{"compound": "Hf₃TiN₄", "space_group": "C2/m, No. 12", "method": "r²SCAN", "length of lattice vector a [Å]": 9.999, "length of lattice vector b [Å]": 4.472, "lattice parameter c [Å]": 8.931}
{"compound": "Al₃PAs₂", "space_group": "Pm, No. 6", "system": "neutral P-on-Al antisite (P_{Al}) (site 3 of 6), 48-atom supercell, elemental reference states", "method": "r²SCAN", "formation energy E_f [eV]": 3.2}
{"compound": "HfZrN₂ (100)", "space_group": "Pmmn, No. 59", "system": "14.1 Å slab", "method": "r²SCAN", "γ_surf [J/m^2]": 2.6}
{"compound": "Ga2SeS", "space_group": "Pm", "system": "sheet, 1 layer", "method": "HSE06+D3(BJ)", "calculated electronic band gap [eV]": 3.1}
{"compound": "IrPdGe₂ (100)", "space_group": "Pmn2₁, No. 31", "system": "7.3 Å slab", "method": "HISS+SOC", "work function φ [eV]": 4.8}
{"compound": "ScPd₅Te", "space_group": "P4/mmm, No. 123", "method": "HSE06", "DOS within ~0.4 eV of E_F [states/eV per atom]": 0.274}
{"compound": "Cu₂GeSSe₂", "space_group": "Cm, No. 8", "method": "PBEsol", "cell volume per atom [Å3/atom]": 20}
{"compound": "Ti₆WIr₅", "space_group": "Cmmm, No. 65", "method": "PBEsol", "bulk modulus B [GPa]": 242}
{"compound": "YCoBN", "space_group": "P4/nmm, No. 129", "system": "neutral Y vacancy defect (v_{Y}), 32-atom supercell, elemental reference states", "method": "PBEsol", "formation energy E_f [eV]": 6.0}
{"compound": "Hf₇Nb₁₂Mo₂W₇C₂₁", "space_group": "P1, No. 1", "system": "middle dopant–dopant configuration", "method": "r²SCAN", "closest separation of the Mo atom pair [Å]": 5.156}
{"compound": "HfZr5Al6", "space_group": "C2/m", "system": "middle pair", "method": "HISS", "remark": "doubtful: it includes the strain energy of another functional's geometry", "pair interaction energy (negative = attractive) [eV]": -0.004}
{"compound": "La2PdAgGe2", "space_group": "P-6m2", "system": "(11-20) surface, 4.4 Å film", "method": "HISS", "work function φ [eV]": 4.0}